According to r2SCAN+rVV10, the etch step (*Ge)2(*GeBr)GeBr + MeOH(g) → (*Ge)2(*GeBr)Ge(OCH3) + HBr(g) (MeOH replacing Br) on Ge(100)-2×1 with the dangling bond of every dimer atom saturated by one Br (1.28 nm² supercell) (remark: the saddle may be that of another motion) has a zero-point vibrational energy (ZPVE) correction to the barrier height from the adsorbed state of -0.08 eV and a ZPE(TS) − ZPE(separated reactants) of -0.07 eV.